Simulation summary

Crystal & Space group & Case & Theory & Remark & Result \\
\hline
monoclinic HfO2 & P21/c & La on Hf's site next to interstitial F, charge -2, atom: O with 2 Hf at 2.00 to 2.09 Å, 1 La at 2.35 Å, 1 F at 2.38 Å and 1 O at 2.39 Å, 2.3 Å from the defect & r2SCAN ΔSCF & such values missed their lab check & O 1s XPS chemical shift vs. the equivalent site in the defect-free crystal -1.13 eV; O 1s BE shift referenced to the mean over O sites in the pristine host -1.38 eV; initial-state O 1s binding-energy shift with respect to the corresponding site in the pristine crystal -1.05 eV; ΔE$_B$(O 1s) due to final-state effects (vs. the same site in the pristine host) -0.08 eV \\
bare In$_{0.5}$Ga$_{0.5}$As(110) surface & - & O atom (in OH; bonded to H, and to As of the surface; donating an H bond to O) of reacted H2O2 (split into OH (on As) and OH (on Ga)), coverage 0.69 per nm² & r2SCAN ΔSCF on r2SCAN+rVV10 geometries & not checked against measurements; the alloy is an ordered stand-in; other products may be lower & O 1s XPS chemical shift vs. O bonded to both H and O in the free H$_2$O$_2$ molecule -5.25 eV; initial-state contribution to the O 1s core-level shift relative to O bonded to H and O in gaseous H$_2$O$_2$ -1.53 eV; final-state term of the O 1s core-level binding energy shift relative to the free H$_2$O$_2$ molecule, O bonded to H and O -3.72 eV \\
hydroxylated hexagonal La$_2$O$_3$(0001) (10.0 OH/nm²) & - & O atom (in HO2; bonded to H and O, and to La of the surface; donating an H bond to O) of the adsorbed product of the step OH* + H2O2 → OOH* + H2O, coverage 0.83 per nm² & r2SCAN ΔSCF on r2SCAN+rVV10 geometries & its lab check passed, but had no case like this; one of several forms of this termination; the surface is metastable, as it has a lower form; the substrate's O line converged slowly; the product may have lower forms; a little less sure, as it converged slowly & O 1s CLS relative to the substrate component 4.31 eV; final-state component of the O 1s CLS (referenced to the substrate line) 1.16 eV \\
amorphous HfO$_2$ film on amorphous InGaZnO$_4$ & - & O atom (bonded to 2 Zn at 1.90 Å and 1 In at 2.01 Å; 2.5 Å from the defect's centre; 0.3 Å into the amorphous InGaZnO4 from the interface) at an O vacancy (charge 0; 2.4 Å into the amorphous InGaZnO4 from the interface) in a stack & PBEsol ΔSCF on HSE06 geometries & atoms' shifts narrowly missed their lab check; one small model of the interface; includes a wider rearrangement of the stack; atoms move off their sites & O 1s CLS vs. mean BE inside defect-free a-InGaZnO$_4$ -0.50 eV; initial-state component of the O 1s binding-energy shift, referenced to the average peak position inside the pristine a-InGaZnO$_4$ -0.39 eV; O 1s CLS, screening part (ref. mean line inside defect-free a-InGaZnO$_4$) -0.11 eV \\
amorphous Al$_2$O$_3$ film on amorphous InGaZnO$_4$ & - & O atom (bonded to 1 Fe at 1.81 Å, 1 Al at 1.88 Å and 1 Ga at 2.08 Å; bonded to the added Fe; 0.7 Å into the amorphous InGaZnO4 from the interface) at Fe on Ga's site with added H (charge +1; spin moment 5 μB; 1.6 Å into the amorphous InGaZnO4 from the interface) in a stack & HSE06 ΔSCF & atoms' shifts narrowly missed their lab check; one small model of the interface; the mean of any spin-split line & O 1s CLS vs. mean BE inside defect-free a-InGaZnO$_4$ -0.18 eV \\
quartz (SiO$_2$) & P3$_2$21, no. 154 & complex formed by Hf incorporated on the Si sublattice and a Li interstitial, charge +1, atom: O with 1 Si at 1.63 Å, 1 Hf at 1.97 Å and 1 Li at 1.98 Å, 2.0 Å from the defect & HSE06 ΔSCF on r2SCAN geometries & such values missed their lab check & O 1s core-level shift relative to the perfect crystal 0.60 eV \\
amorphous In-Ga oxide (In:Ga = 1:2) & - & O atom (neighbours Ga at 1.89 Å (which has 5 O), In at 2.11 Å (5 O), In at 2.14 Å (5 O), In at 2.36 Å (6 O)), defect-free, quenched sample 4 & HSE06 ΔSCF on r2SCAN geometries & not checked against measurements; a learned potential made the glass & oxygen 1s core-level binding energy minus its mean value in the film without defects -0.12 eV \\
am-Ga$_2$O$_3$ & - & O atom (neighbours Ga at 1.83 Å (which has 4 O), Ga at 1.92 Å (4 O), Ga at 1.98 Å (5 O); 1.82 Å from the defect) at an O vacancy (charge +2; the missing O was bonded to 3 Ga; nearest metals Ga at 2.0 Å, Ga at 2.2 Å, Ga at 2.6 Å, Ga at 3.1 Å and Ga at 3.4 Å) & LAK ΔSCF on r2SCAN geometries & not checked against measurements; a learned potential made the glass; without the cell's charged background, about 0.2 eV higher per unit of positive charge & oxygen 1s core-level binding energy minus its mean value in the film without defects 0.67 eV \\